Calculated properties

Formula, Symmetry, Theory, Bulk modulus [GPa]
MnFeNi6, Fm-3m, MACE-MPA-0 (machine-learned potential), 211